Computed values

Formula, Space group, Case, Functional, Remark, Surface energy γ [J m⁻²]
(110) Pd2AuCu3 surface, P4/mmm, 4.3 Å thick film, HSE, doubtful: it includes the strain energy of another functional's geometry, 1.28
(110) elpasolite K2NaCrF6 surface, -, 11.7 Å thick film, r²SCAN, -, 0.54
(100) Au5Ag4 surface, I4/mmm, 17.3 Å thick film, HSE, doubtful: it includes the strain energy of another functional's geometry, 1.03
(110) ordered HgSe0.5Te0.5 surface, Pmn21, 12.0 Å thick film, GGA-PBEsol, -, 0.29